Calculated properties

SnO2 (P42/mnm) with Nb on 3.12% of the Sn sites (8.6×10²⁰ cm⁻³), periodic array of neutral dopants, at the undoped r2SCAN lattice, no spin-orbit coupling by LAK on r2SCAN geometries (remark: the same calculation in HSE06 missed its lab check; dopant states pin the Fermi level, so the carrier count is an estimate) => Fermi energy referenced to the VBM 2.820 eV, blue shift of the absorption edge 0.706 eV, m*e,opt 0.315 mₑ, bare plasma frequency ωp 1.06 eV
a-HfO₂ with an OH site density of 6.7 sites/nm², H2O adsorbed on a full inhibitor layer of bis(dimethylamino)dimethylsilane (bound by SiMe2(NMe2)2 + H* → SiC4H12N* + C2H7N; 1.7 per nm²), surface cell area 1.19 nm² by r2SCAN+rVV10 (remark: one patch of a glass that a learned potential made) => supercell dipole moment change due to adsorption, positive when the positive end points to the vacuum -0.04 e Å, shift in the adsorption energy due to zero-point vibrations 0.09 eV, harmonic ΔS of adsorption at 250 °C and 1 bar -137 J/(mol K)
AbA CbC configuration of the heterobilayer formed by H-MoSTe (bottom-up atomic sequence Te/Mo/S) over MoSe₂, registry given bottom first, anions in caps, strained to a shared lattice constant a by HSE06 on r2SCAN+rVV10 geometries (remark: not checked against measurements) => Ev(Γ) vs. top-surface vacuum level -6.377 eV, fraction of the VBM state localized on layer 1 from the bottom 1 %, fraction of the VBM state localized on layer 2 from the bottom 99 %, conduction band minimum at K relative to the top vacuum level -5.406 eV, wavefunction weight on layer 1 from the bottom at the conduction band edge Ec 100 %, wavefunction weight on layer 2 from the bottom at the conduction band edge Ec 0.00 %
Si₀.₅Ge₀.₅(100)-(2×1):Cl (1 Cl per dimer atom), reaction AsH3 → AsH2* + H*, surface cell area 1.22 nm² by r2SCAN+rVV10 (remark: one random arrangement of the alloy) => dTS(As–Si) of the bond formed in the reaction 2.37 angstrom, dTS(H–Ge) of the bond formed in the reaction 1.95 angstrom, As–H separation at the saddle point for the bond that breaks 1.61 angstrom, lower limit of the transition-state imaginary frequency 790 cm-1
low-density a-InGaZnO₄ (ρ = 5.53 g/cm³), O atom (neighbours Ga at 1.76 Å (which has 4 O), Ga at 1.79 Å (4 O)), defect-free, melt-quenched sample 5 by LAK ΔSCF on r2SCAN geometries (remark: not checked against measurements; a learned potential made the glass) => core-electron binding energy shift ΔCEBE of O 1s from the O mean in the defect-free film -0.66 eV
S at the Σ7 (321)[-111] symmetric tilt grain boundary in fcc Cu, 1.05 solute atoms per nm² by r2SCAN (remark: this method missed its lab check) => energy change on moving the solute from its most stable bulk Cu site to the most stable segregation site (negative if bound) -1.09 eV
clean InN (101̄0), neutral Mg atom on In's site, 1.61 nm² supercell by r2SCAN+rVV10 => Bader charge of the Mg atom (in the top atomic layer) 1.69 e, Bader charge of the Mg atom (in the second atomic layer) 1.70 e, Bader charge of the Mg atom (in the third atomic layer) 1.70 e, Bader charge of the Mg atom (in the fourth atomic layer) 1.70 e, Bader charge of the Mg atom (in the sixth atomic layer) 1.70 e
Ru(acac)3 adsorbed on Si-precovered Ru(0001) (15.7 Si/nm²), 1.59 nm² cell, acac: acetylacetonate by r2SCAN+rVV10//rev-vdW-DF2 (remark: the same calculation in rev-vdW-DF2 missed its lab check on clean surfaces; the search may have missed a lower arrangement of the layer) => energy of adsorption (negative = exothermic) -1.08 eV
gaseous Ta(CH2Ph)Cl3, name: (benzyl)trichlorotantalum by ωB97M-V//ωB97X-D3(BJ) (remark: not checked against measurements) => ionization energy (adiabatic) 6.40 eV
HfO₂ (Pbcn, SG 60) with nickel at 6.25% of cation sites, charge neutrality being kept by oxygen vacancies at 3.12% of oxygen sites, σ = 0, single SQS configuration, Hf₃₀Ni₂O₆₂ by r2SCAN (remark: not checked against measurements) => relative energy with respect to the ferroelectric Pca2_1 phase 48.4 meV per formula unit
ZnO (space group P63mc), N on O's site at the threading screw (c-type) dislocation, Burgers vector [0001], line along [0001], lowest core structure found, one defect per 10.4 Å of line by dielectric-dependent r2SCAN hybrid on r2SCAN geometries (remark: the same calculation in r2SCAN missed its lab check in Si) => binding energy to the dislocation (positive = attractive) for a mid-gap Fermi level, charge state +2 at the core and 0 in the bulk 1.75 eV
dissociation of adsorbed CH₃N into CH₂N* and H* on Si-terminated NiSi₂(111) by optB88-vdW//rev-vdW-DF2 (remark: not checked against measurements) => ΔE of reaction with adsorbates at infinite separation -0.02 eV